An O atom (bonded to 3 In; 3.50 Å from the defect) at interstitial H (charge +1; as a hydroxyl; nearest metals In at 2.7 Å, In at 2.7 Å, Ga at 2.9 Å, In at 3.6 Å and Ga at 4.0 Å) in amorphous InGaZnO₄ with a low mass density of 5.53 g cm⁻³ was studied in HSE06 on r2SCAN geometries (remark: such values missed their lab check; a learned potential made the glass), where its C_Q(¹⁷O) equals 5.79 MHz.
Within harmonic transition-state theory on optB88-vdW//rev-vdW-DF2, H atom transfer from adsorbed SiHF to the Si-terminated (112) surface of tetragonal MoSi₂, leaving SiF* (remark: the same calculation in rev-vdW-DF2 missed its lab check on barriers; the surface itself rearranges) is found to have a log₁₀ of the forward rate constant kf (s⁻¹) at 200 °C of 5.1, a log₁₀ of the forward rate constant kf (s⁻¹) at 300 °C of 6.3, a log₁₀ of the forward rate constant kf (s⁻¹) at 400 °C of 7.3 and a log10 of the reverse rate coefficient in s⁻¹ per surface site at 300 °C, for unit coverages of the reacting species of 6.0.